At the r2SCAN+SOC level, trigonal Bi₂Mg₃ (remark: The undoped crystal's own electrons and holes change the coefficient by 10 μV/K or more up to 10²⁰ per cm³ at 300 K, up to 10²⁰ at 600 K and up to 10²⁰ at 900 K, and the second set's often at heavier doping and lower temperature too. Those values, of which some even have their sign reversed, hang on the overlap, and on giving electrons and holes the same relaxation time. r2SCAN can close a real gap. HSE06 gives these bands no gap) shows an intrinsic σ/τ along the a axis at 300 K of 10 ×10¹⁸ per Ω m s, an intrinsic σ/τ along the a axis at 600 K of 14 ×10¹⁸ per Ω m s, an intrinsic σ/τ along the a axis at 900 K of 20 ×10¹⁸ per Ω m s, a σc/τ (undoped, 300 K) of 20 ×10¹⁸ per Ω m s, a σc/τ (undoped, 600 K) of 23 ×10¹⁸ per Ω m s and a σc/τ (undoped, 900 K) of 28 ×10¹⁸ per Ω m s. At the r2SCAN+SOC level, Sr₃TeSe₂ [P-3m1] shows an intrinsic σ/τ along the a axis at 900 K of 4.6e-05 ×10¹⁸ per Ω m s and a σc/τ (undoped, 900 K) of 3.2e-05 ×10¹⁸ per Ω m s. At the r2SCAN+SOC level, CuIn4SbS8 [R3m] (remark: The undoped crystal's own electrons and holes change the coefficient by 10 μV/K or more up to 10²⁰ per cm³ at 300 K, up to 10²⁰ at 600 K and up to 10²¹ at 900 K, and the second set's often at heavier doping and lower temperature too. Those values, of which some even have their sign reversed, hang on the gap, and on giving electrons and holes the same relaxation time. r2SCAN usually makes a gap too narrow. HSE06 gives these bands a gap of 0.36 eV) shows an intrinsic conductivity per unit relaxation time (σ/τ) at T = 300 K of 1.3 ×10¹⁸ per Ω m s, an intrinsic conductivity per unit relaxation time (σ/τ) at T = 600 K of 4.0 ×10¹⁸ per Ω m s and an intrinsic conductivity per unit relaxation time (σ/τ) at T = 900 K of 7.0 ×10¹⁸ per Ω m s. According to r2SCAN+SOC, Pb2O3 [Cmcm] (remark: The undoped crystal's own electrons and holes change the coefficient by 10 μV/K or more up to 10¹⁸ per cm³ at 900 K, and the second set's often at heavier doping and lower temperature too. Those values hang on the gap, and on giving electrons and holes the same relaxation time. r2SCAN usually makes a gap too narrow. HSE06 gives these bands a gap of 1.86 eV) has an intrinsic conductivity per unit relaxation time (σ/τ) at T = 900 K of 0.0043 ×10¹⁸ per Ω m s. According to HSE06+SOC, Ba2CaIn2As4 [C2/m] has a conductivity-to-relaxation-time ratio (undoped, most conductive direction, 600 K) of 0.0078 ×10¹⁸ per Ω m s, a conductivity-to-relaxation-time ratio (undoped, most conductive direction, 900 K) of 0.17 ×10¹⁸ per Ω m s, an intrinsic conductivity per relaxation time σ/τ at 600 K along the second most conductive axis of 0.0062 ×10¹⁸ per Ω m s, an intrinsic conductivity per relaxation time σ/τ at 900 K along the second most conductive axis of 0.12 ×10¹⁸ per Ω m s, a σ3/τ (undoped, 600 K) of 0.0016 ×10¹⁸ per Ω m s and a σ3/τ (undoped, 900 K) of 0.030 ×10¹⁸ per Ω m s. According to r2SCAN+SOC, lithium cerium nitride (Li₂CeN₂) [P-3m1] (remark: The undoped crystal's own electrons and holes change the coefficient by 10 μV/K or more up to 10¹⁸ per cm³ at 900 K, and the second set's often at heavier doping and lower temperature too. Those values hang on the gap, and on giving electrons and holes the same relaxation time. r2SCAN usually makes a gap too narrow. HSE06 gives these bands a gap of 2.68 eV) has an intrinsic conductivity per unit relaxation time (σ/τ) at T = 900 K of 0.0043 ×10¹⁸ per Ω m s. According to r2SCAN+SOC, monoclinic CoSb2 [P21/c] (remark: The undoped crystal's own electrons and holes change the coefficient by 10 μV/K or more up to 10²⁰ per cm³ at 300 K, up to 10²⁰ at 600 K and up to 10²¹ at 900 K, and the second set's often at heavier doping and lower temperature too. Those values, of which some even have their sign reversed, hang on the overlap, and on giving electrons and holes the same relaxation time. HSE06 gives these bands no gap) has an intrinsic conductivity per unit relaxation time (σ/τ) at T = 300 K of 16 ×10¹⁸ per Ω m s, an intrinsic conductivity per unit relaxation time (σ/τ) at T = 600 K of 25 ×10¹⁸ per Ω m s and an intrinsic conductivity per unit relaxation time (σ/τ) at T = 900 K of 35 ×10¹⁸ per Ω m s. According to r2SCAN+SOC, ZrSiSe [P4/nmm] (remark: The undoped crystal's own electrons and holes change the coefficient by 10 μV/K or more up to 10²⁰ per cm³ at 300 K, up to 10²⁰ at 600 K and up to 10²¹ at 900 K, and the second set's often at heavier doping and lower temperature too. Those values hang on the overlap, and on giving electrons and holes the same relaxation time. r2SCAN can close a real gap. HSE06 gives these bands no gap) has an intrinsic σ/τ along the a axis at 300 K of 89 ×10¹⁸ per Ω m s, an intrinsic σ/τ along the a axis at 600 K of 130 ×10¹⁸ per Ω m s, an intrinsic σ/τ along the a axis at 900 K of 170 ×10¹⁸ per Ω m s, a σc/τ (undoped, 300 K) of 28 ×10¹⁸ per Ω m s, a σc/τ (undoped, 600 K) of 32 ×10¹⁸ per Ω m s and a σc/τ (undoped, 900 K) of 37 ×10¹⁸ per Ω m s. At the r2SCAN+SOC level, SnCaSeS [Pmm2] (remark: The undoped crystal's own electrons and holes change the coefficient by 10 μV/K or more up to 10¹⁸ per cm³ at 300 K, up to 10¹⁹ at 600 K and up to 10¹⁹ at 900 K, and the second set's often at heavier doping and lower temperature too. Those values hang on the gap, and on giving electrons and holes the same relaxation time. r2SCAN usually makes a gap too narrow. HSE06 gives these bands a gap of 0.13 eV) shows an intrinsic σ/τ along the a axis at 300 K of 0.35 ×10¹⁸ per Ω m s, an intrinsic σ/τ along the a axis at 600 K of 1.1 ×10¹⁸ per Ω m s, an intrinsic σ/τ along the a axis at 900 K of 2.4 ×10¹⁸ per Ω m s, a ratio of b-axis electrical conductivity to relaxation time at 300 K without doping of 0.45 ×10¹⁸ per Ω m s, a ratio of b-axis electrical conductivity to relaxation time at 600 K without doping of 1.5 ×10¹⁸ per Ω m s and a ratio of b-axis electrical conductivity to relaxation time at 900 K without doping of 3.1 ×10¹⁸ per Ω m s. At the r2SCAN+SOC level, RuAsP [Pmn21] (remark: The undoped crystal's own electrons and holes change the coefficient by 10 μV/K or more up to 10¹⁸ per cm³ at 600 K and up to 10¹⁹ at 900 K, and the second set's often at heavier doping and lower temperature too. Those values hang on the gap, and on giving electrons and holes the same relaxation time. r2SCAN usually makes a gap too narrow. HSE06 gives these bands a gap of 0.98 eV) shows an intrinsic σ/τ along the a axis at 300 K of 3.6e-05 ×10¹⁸ per Ω m s, an intrinsic σ/τ along the a axis at 600 K of 0.033 ×10¹⁸ per Ω m s, an intrinsic σ/τ along the a axis at 900 K of 0.45 ×10¹⁸ per Ω m s, a ratio of b-axis electrical conductivity to relaxation time at 300 K without doping of 3.8e-05 ×10¹⁸ per Ω m s, a ratio of b-axis electrical conductivity to relaxation time at 600 K without doping of 0.037 ×10¹⁸ per Ω m s and a ratio of b-axis electrical conductivity to relaxation time at 900 K without doping of 0.49 ×10¹⁸ per Ω m s. According to r2SCAN+SOC, indium selenide (In₂Se₃) [Imm2] (remark: The undoped crystal's own electrons and holes change the coefficient by 10 μV/K or more up to 10¹⁸ per cm³ at 600 K and up to 10¹⁹ at 900 K, and the second set's often at heavier doping and lower temperature too. Those values, of which some even have their sign reversed, hang on the gap, and on giving electrons and holes the same relaxation time. r2SCAN usually makes a gap too narrow. HSE06 gives these bands a gap of 1.14 eV) has an intrinsic σ/τ along the a axis at 600 K of 0.011 ×10¹⁸ per Ω m s, an intrinsic σ/τ along the a axis at 900 K of 0.16 ×10¹⁸ per Ω m s, a ratio of b-axis electrical conductivity to relaxation time at 600 K without doping of 0.0062 ×10¹⁸ per Ω m s, a ratio of b-axis electrical conductivity to relaxation time at 900 K without doping of 0.092 ×10¹⁸ per Ω m s, a σc/τ (undoped, 600 K) of 0.0074 ×10¹⁸ per Ω m s and a σc/τ (undoped, 900 K) of 0.11 ×10¹⁸ per Ω m s. At the r2SCAN+SOC level, InCuSiTe₄ [I-4] (remark: The undoped crystal's own electrons and holes change the coefficient by 10 μV/K or more up to 10¹⁸ per cm³ at 900 K, and the second set's often at heavier doping and lower temperature too. Those values hang on the gap, and on giving electrons and holes the same relaxation time. r2SCAN usually makes a gap too narrow. HSE06 gives these bands a gap of 1.51 eV) shows an intrinsic σ/τ along the a axis at 600 K of 0.00018 ×10¹⁸ per Ω m s, an intrinsic σ/τ along the a axis at 900 K of 0.012 ×10¹⁸ per Ω m s, a σc/τ (undoped, 600 K) of 0.00012 ×10¹⁸ per Ω m s and a σc/τ (undoped, 900 K) of 0.0081 ×10¹⁸ per Ω m s. At the r2SCAN+SOC level, CsNdTe2 [R-3m] shows an intrinsic conductivity per unit relaxation time (σ/τ) at T = 600 K of 3.3e-05 ×10¹⁸ per Ω m s and an intrinsic conductivity per unit relaxation time (σ/τ) at T = 900 K of 0.0035 ×10¹⁸ per Ω m s. According to HSE06+SOC, Sr3SiO [Imma] has a σc/τ (undoped, 300 K) of 1.5e-05 ×10¹⁸ per Ω m s, a σc/τ (undoped, 600 K) of 0.014 ×10¹⁸ per Ω m s and a σc/τ (undoped, 900 K) of 0.18 ×10¹⁸ per Ω m s. At the r2SCAN+SOC level, 1T-SnSe2 [P-3m1] (remark: The undoped crystal's own electrons and holes change the coefficient by 10 μV/K or more up to 10¹⁸ per cm³ at 600 K and up to 10¹⁹ at 900 K, and the second set's often at heavier doping and lower temperature too. Those values, of which some even have their sign reversed, hang on the gap, and on giving electrons and holes the same relaxation time. r2SCAN usually makes a gap too narrow. HSE06 gives these bands a gap of 1.21 eV) shows an intrinsic σ/τ along the a axis at 600 K of 0.0060 ×10¹⁸ per Ω m s, an intrinsic σ/τ along the a axis at 900 K of 0.18 ×10¹⁸ per Ω m s, a σc/τ (undoped, 600 K) of 0.0044 ×10¹⁸ per Ω m s and a σc/τ (undoped, 900 K) of 0.11 ×10¹⁸ per Ω m s. According to r2SCAN+SOC, SmCuPb intermetallic [P6₃mc] (remark: The undoped crystal's own electrons and holes change the coefficient by 10 μV/K or more up to 10²⁰ per cm³ at 300 K, up to 10²⁰ at 600 K and up to 10²¹ at 900 K, and the second set's often at heavier doping and lower temperature too. Those values, of which some even have their sign reversed, hang on the overlap, and on giving electrons and holes the same relaxation time. r2SCAN can close a real gap. In the DFT code and without spin-orbit coupling, HSE06 gives these bands no gap) has an intrinsic conductivity per unit relaxation time (σ/τ) at T = 300 K of 56 ×10¹⁸ per Ω m s, an intrinsic conductivity per unit relaxation time (σ/τ) at T = 600 K of 57 ×10¹⁸ per Ω m s and an intrinsic conductivity per unit relaxation time (σ/τ) at T = 900 K of 59 ×10¹⁸ per Ω m s.